Simulation summary

Q: What does r²SCAN on HSE06 geometries give for a Co-on-Hf substitution in hafnon (hafnium silicate) (charge 0, spin 5/2, about Cs symmetry, nucleus: O with 1 Si at 1.63 Å, 1 Co at 2.08 Å and 1 Hf at 2.25 Å, 2.08 Å from the atom with the most spin, mean of 2 alike)?
A: The quadrupole coupling eQVzz/h of ¹⁷O is -3.95 MHz and the net spin on the atom (in its Voronoi cell) is 0.130 electrons.

Q: What does HSE06 hybrid DFT give for F on O's site next to a vacancy of O in ZrSiO4 [I41/amd] (charge 0, spin 1/2, about Cs symmetry, nucleus: O with 1 Si at 1.63 Å and 2 Zr at 2.14 to 2.26 Å, 3.05 Å from the atom with the most spin, mean of 2 alike) (remark: this charge is never the stable one; the sign means little, as η is near 1)?
A: The quadrupole coupling eQVzz/h of ¹⁷O is -2.81 MHz and the field-gradient asymmetry η is 0.93.

Q: What does r²SCAN on HSE06 geometries give for the complex formed by an O-on-N substitution and an O-on-N substitution in wurtzite aluminum nitride (charge -1, spin 1/2, about C1 symmetry, nucleus: O with 3 Al at 1.79 to 1.85 Å, part of the defect, 3.8 Å from the atom with the most spin) (remark: this charge is never the stable one)?
A: The quadrupole coupling eQVzz/h of ¹⁷O is 2.93 MHz and the net spin on the atom (in its Voronoi cell) is 0.002 electrons.

Q: What does r²SCAN on HSE06 geometries give for a Mo-on-Ge substitution in rutile germanium dioxide (charge 0, spin 1, about D2h symmetry, nucleus: O with 2 Ge at 1.87 Å and 1 Mo at 1.97 Å, 1.97 Å from the atom with the most spin, mean of 2 alike)?
A: The quadrupole coupling eQVzz/h of ¹⁷O is 4.75 MHz and the net spin on the atom (in its Voronoi cell) is 0.019 electrons.

Q: What does r²SCAN on HSE06 geometries give for a Mo-on-Zr substitution in baddeleyite (zirconia) (charge 0, spin 1, about C1 symmetry, nucleus: O with 3 Zr at 2.17 to 2.27 Å, 1 Mo at 2.20 Å and 1 O at 2.50 Å, 2.2 Å from the atom with the most spin)?
A: The quadrupole coupling eQVzz/h of ¹⁷O is -1.82 MHz and the net spin on the atom (in its Voronoi cell) is 0.022 electrons.

Q: What does r²SCAN on HSE06 geometries give for the complex formed by a F-on-O substitution and an Al-on-Hf substitution in polar orthorhombic hafnium oxide [Pca2_1, #29] (charge +1, spin 1/2, on the O site with 3 Hf at a mean 2.10 Å, about C1 symmetry, nucleus: O with 3 Hf at 2.01 to 2.21 Å, 2.78 Å from the atom with the most spin) (remark: a lower, rearranged state exists; the electron may be partly the host's own)?
A: The quadrupole coupling eQVzz/h of ¹⁷O is 1.61 MHz and the net spin on the atom (in its Voronoi cell) is 0.038 electrons.

Q: What does r²SCAN on HSE06 geometries give for the complex formed by a Ga-on-Ti substitution and an Al-on-Ti substitution in rutile titanium dioxide (charge -1, spin 1/2, about C1 symmetry, nucleus: O with 1 Al at 1.96 Å, 1 Ga at 2.06 Å and 1 Ti at 2.19 Å, with the most spin) (remark: this charge is never the stable one)?
A: The quadrupole coupling eQVzz/h of ¹⁷O is -12.1 MHz and the net spin on the atom (in its Voronoi cell) is 0.795 electrons.

Task: estimate the r²SCAN on HSE06 geometries result for the complex formed by interstitial O and a Si-on-La substitution in A-type lanthanum oxide (charge 0, spin 1/2, about C1 symmetry, nucleus: O with 1 Si at 1.65 Å and 3 La at 2.59 to 3.15 Å, part of the defect, 2.2 Å from the atom with the most spin) (remark: this charge is never the stable one).
Answer: quadrupole coupling eQVzz/h of ¹⁷O -5.72 MHz and net spin on the atom (in its Voronoi cell) 0.405 electrons

Task: estimate the HSE06 hybrid DFT result for the complex formed by a La-on-Zr substitution and a C-on-O substitution in ordered Hf0.5Zr0.5O2 [Pc, #7] (polar orthorhombic phase, Hf and Zr in alternate (001) planes, charge 0, spin 1/2, on the O site with 1 Hf and 2 Zr at a mean 2.11 Å, about C1 symmetry, nucleus: O with 2 Hf at 2.15 to 2.18 Å and 2 Zr at 2.15 to 2.36 Å, 2.55 Å from the atom with the most spin) (remark: the sign means little, as η is near 1).
Answer: quadrupole coupling eQVzz/h of ¹⁷O -1.25 MHz and field-gradient asymmetry η 0.90

Task: estimate the r²SCAN on HSE06 geometries result for the complex formed by a Te-on-As substitution and an O-on-As substitution in zinc-blende gallium arsenide [F-43m, #216] (charge +1, spin 1/2, about C1 symmetry, nucleus: O with 3 Ga at 1.97 to 2.02 Å, part of the defect, 3.04 Å from the atom with the most spin) (remark: this charge is never the stable one).
Answer: quadrupole coupling eQVzz/h of ¹⁷O 6.82 MHz and net spin on the atom (in its Voronoi cell) 0.085 electrons

Q: What does r²SCAN on HSE06 geometries give for Ta at an interstitial site in α-alumina (charge -1, spin 1, about C1 symmetry, nucleus: O with 4 Al at 1.82 to 2.14 Å, 3.23 Å from the atom with the most spin) (remark: this charge is never the stable one; the ground state is unsure)?
A: The quadrupole coupling eQVzz/h of ¹⁷O is 2.34 MHz and the net spin on the atom (in its Voronoi cell) is 0.053 electrons.

Q: What does r²SCAN on HSE06 geometries give for Hf on Si's site next to interstitial Cu in α-quartz SiO2 [P3221] (charge +2, spin 1/2, about C1 symmetry, nucleus: O with 1 Si at 1.65 Å, 1 Hf at 2.00 Å and 1 Cu at 2.08 Å, 2.08 Å from the atom with the most spin)?
A: The quadrupole coupling eQVzz/h of ¹⁷O is 3.58 MHz and the net spin on the atom (in its Voronoi cell) is 0.069 electrons.

Q: What does r²SCAN on HSE06 geometries give for Al on Ga's site next to Li on Ga's site in β-Ga2O3 [C2/m] (charge +1, spin 3/2, on the Ga site with 4 O at a mean 1.84 Å and the Ga site with 6 O at a mean 2.00 Å, about C1 symmetry, nucleus: O with 2 Ga at 1.90 to 2.01 Å and 1 Li at 1.92 Å, 2.97 Å from the atom with the most spin) (remark: the ground state is unsure)?
A: The quadrupole coupling eQVzz/h of ¹⁷O is -10.7 MHz and the net spin on the atom (in its Voronoi cell) is 0.748 electrons.

Q: What does r²SCAN on HSE06 geometries give for a Li-on-Mg substitution in magnesium oxide (MgO) [Fm-3m, #225] (charge +1, spin 1, about Cs symmetry, nucleus: O with 5 Mg at 2.12 to 2.23 Å and 1 Li at 2.31 Å, with the most spin, mean of 2 alike) (remark: HSE06, which gave the structure, may spread the hole too far)?
A: The quadrupole coupling eQVzz/h of ¹⁷O is -7.63 MHz and the net spin on the atom (in its Voronoi cell) is 0.438 electrons.

Task: estimate the r²SCAN on HSE06 geometries result for the complex formed by a N-on-O substitution and an In-on-Sn substitution in rutile tin dioxide [P4_2/mnm, #136] (charge +3, spin 1/2, about C1 symmetry, nucleus: O with 1 N at 1.34 Å and 2 Sn at 2.16 to 2.35 Å, 1.34 Å from the atom with the most spin).
Answer: quadrupole coupling eQVzz/h of ¹⁷O -11.2 MHz and net spin on the atom (in its Voronoi cell) 0.204 electrons

Task: estimate the r²SCAN on HSE06 geometries result for the complex formed by an Y vacancy and a N-on-O substitution in cubic yttrium oxide [Ia-3, #206] (charge -1, spin 1/2, on the Y site with 6 O at a mean 2.28 Å, about C1 symmetry, nucleus: O with 4 Y at 2.26 to 2.34 Å, 2.89 Å from the atom with the most spin) (remark: this charge is never the stable one).
Answer: quadrupole coupling eQVzz/h of ¹⁷O -1.03 MHz and net spin on the atom (in its Voronoi cell) 0.025 electrons